{"compound": "InO", "space_group": "I4/mmm", "system": "+2% biaxial strain in the (001) plane", "method": "DFT (LDA)", "E_strained − E_unstrained [meV per atom]": 7.638, "average in-plane stress (tensile positive) [GPa]": 3.588}
{"compound": "RhNaSe2", "space_group": "P-3m1, no. 164", "method": "hybrid DFT (HSE06)", "calculated E_g [eV]": 1.62}
{"compound": "orthorhombic black P", "system": "-2.25% uniaxial strain along [100]", "method": "DFT (LDA)", "lowest Γ-point phonon frequency excluding acoustic modes (imaginary reported as negative) [cm-1]": 105.7}
{"compound": "Pd2Ta", "space_group": "Immm, no. 71", "system": "+3.6% biaxial strain in the (001) plane", "method": "hybrid DFT (HSE06)", "mean magnitude of the group velocity on the Fermi surface [10⁵ m/s]": 5.694, "E_strained − E_unstrained [meV per atom]": 43.09, "average in-plane stress (tensile positive) [GPa]": 11.84}
{"compound": "Co2RhNi3Mg6", "space_group": "Immm", "method": "SevenNet-l3i5 (machine-learned potential)", "cell volume per atom [Å³/atom]": 14.3}
{"compound": "CdMg3SeTe3", "space_group": "P3m1", "method": "GLLB-SC", "effective mass of electrons [m_0]": 0.18}
{"compound": "Hg6MgTe7", "space_group": "R3m, no. 160", "system": "+1.6% uniaxial strain along [0001]", "method": "hybrid DFT (HSE06)", "calculated minimum direct band gap [eV]": 0.150}
{"compound": "Al3InSbAs3", "space_group": "Pm, no. 6", "method": "hybrid DFT (HSE06)", "effective mass of electrons [m_0]": 0.12}